At the r2SCAN meta-GGA level, tetragonal Ni47PtCu16 in I4/mmm shows a maximum local magnetic moment of 0.65 μB, a magnetization of 0.46 T, an absolute spin polarisation at the Fermi level of 61 % and an E(lowest non-FM order) − E(FM) of 15 meV per magnetic atom.
According to r2SCAN+D4, 1T'-tantalum(IV) telluride in C2/m has a sliding energy barrier of 3.15 meV Å⁻² and a sliding energy barrier (higher value if there are two interlayer gaps) of 3.15 meV Å⁻².
According to the study of adsorption in HSE06+D4 (starting from r2SCAN's structures), the (010) monoclinic CdZn2O3 surface in Cc (remark: at this coverage) has an energy change on hydrogen adsorption using the HSE06 hybrid functional with Grimme's D4 dispersion of -0.177 eV.
At the r2SCAN meta-GGA level, μ-phase Ta6Ni7 shows a shear modulus of 112 GPa and an E-modulus of 288 GPa.
According to r2SCAN, against HSE06's band edges, Hf on V's site in epsilon-VO(PO4) in Cc has a donor depth below Ec of 2.55 eV and a deepest defect level measured from the nearest band edge of 1.63 eV.
According to r2SCAN+rVV10, tetragonal Ba3Sc2O6 in I4/mmm has a K0 of 106 GPa.
According to the study of doping limits (r2SCAN, against HSE06's band edges), hexagonal thallous arsenate in P6_3 has an n-type doping limit (E_CBM − EF) of 0.20 eV.
According to r2SCAN+rVV10, orthorhombic LaY3Sb4 in Cmmm has a calculated electronic band gap of 0.00 eV.
According to r2SCANh, AgPb15Zr16O48 in R3 has a volume of 14.3 Å3/atom.
In the lab, Ti3SiC2 (P63/mmc) shows a density of 4.52 g/cm³ (theoretical (X-ray) density). At the r2SCAN meta-GGA level, titanium carbosilicide MAX phase shows a ρ of 4.51 g/cc, an energy relative to competing phases of -10 meV atom⁻¹, an E_coh per atom of 6.58 eV atom⁻¹ and a density of states at the Fermi energy of 0.36 per eV per atom.
According to r2SCAN meta-GGA, BiAlO3 in R3m has a hydrogenic acceptor ionization energy EA of 30.2 meV, a hydrogenic acceptor radius of 6.7 Å, an Eb (hydrogenic donor) of 4.5 meV, an effective Bohr radius of a hydrogenic donor of 45.5 Å and an ε_static (point-charge screening) of 35.8.
At the RPBE level, the (201) orthorhombic Sc3TiN4 surface in Cmmm (remark: on (201), O next to Sc, H to N and Sc) shows a dissociation barrier of adsorbed H2O (RPBE) of 0.15 eV and a RPBE transition-state energy for H2O dissociation of -0.20 eV.
According to r2SCAN+rVV10, orthorhombic CaPdCu in Imma has a ρ of 6.67 g/cc, an E_coh per atom of 4.07 eV atom⁻¹ and a density of states at the Fermi energy of 0.277 per eV per atom.
According to r2SCAN meta-GGA, the (101) tetragonal PdTl2 surface in I4/mcm has a work function of 3.90 eV.
According to the study of doping limits (r2SCAN, against HSE06's band edges), Al27Sb26N in P1 has an n-type doping limit (E_CBM − EF) of -0.09 eV and a p-type pinning level E_pin − E_VBM of -0.37 eV.
At the r2SCAN+rVV10 level, monoclinic Ga3AsSe3 in Cm shows a formation energy from the elements of -0.61 eV atom⁻¹.
At the r2SCAN meta-GGA level, orthorhombic GdBiS3 in Pnma shows a volume of 23.9 Å3/atom.
At the RPBE level, the (210) orthorhombic CuIn surface in Pnma shows a work function of 3.88 eV.
At the derived from HSE06, and from the study of self-trapping (r2SCAN, with the carrier's self-interaction removed), with any spin-orbit correction level, tetragonal LuBi2O4Br in P4/mmm shows a calculated band gap (including any spin-orbit correction) minus the self-trapped hole level depth of 1.53 eV.
At the r2SCAN meta-GGA level, tetragonal Fe3Pd4Cu in P4/mmm shows a formation energy from the elements of -0.12 eV atom⁻¹.
At the r2SCAN meta-GGA level, cubic ScPdZn2 in Fm-3m shows a calculated electronic band gap of 0.00 eV.
At the r2SCAN+rVV10 level, the (10-10) hexagonal actinium mononitride surface in P6_3mc shows a surface energy γ of 0.91 J/m2.
According to r2SCAN+U, Magnéli phase V9O17 has a calculated smallest valence-to-conduction band separation at the same k-point of 0.31 eV.
According to HSE06 hybrid DFT, monoclinic Ge(SeO3)2 in P2_1/c has a volume of 14.3 Å3/atom.
According to the study of adsorption in HSE06 (starting from r2SCAN's structures), the (10-10) δ-AuSn surface has a ΔE_H* (HSE06) of 0.13 eV.
According to HSE06 hybrid DFT, orthorhombic Mg5ZnN4 in Pmmn has a formation energy from the elements of -0.57 eV atom⁻¹.
At the r2SCAN+rVV10 level, WC-type HfS in P-6m2 shows a total magnetic moment per atom of 0.00 μB per atom.
According to r2SCAN meta-GGA, monoclinic Ti5Sn2 in C2/m has a ρ of 6.20 g/cc, an energy relative to competing phases of 32 meV atom⁻¹, an E_coh per atom of 4.61 eV atom⁻¹ and a density of states at the Fermi energy of 0.73 per eV per atom.
At the r2SCAN meta-GGA level, trigonal MnCo3Ge2 in P-3m1 shows a ρ of 8.91 g/cc, an energy relative to competing phases of 30 meV atom⁻¹, an E_coh per atom of 4.38 eV atom⁻¹ and a density of states at the Fermi energy of 0.28 per eV per atom.
At the r2SCAN+rVV10 level, β-NiZn in Pm-3m (remark: the magnetic order is undecided) shows a maximum local magnetic moment of 0.21 μB, a magnetization of 0.10 T, an absolute spin polarisation at the Fermi level of 10 % and an E(lowest non-FM order) − E(FM) of 3.6 meV per magnetic atom.
At the r2SCAN meta-GGA level, the neutral Va_S defect in orthorhombic calcium thiosilicate in Pnma (in the sulfur-rich limit) shows an E_f of 3.44 eV.
According to r2SCAN+rVV10, monoclinic Sr3B2S6 in C2/c has a K0 of 42 GPa.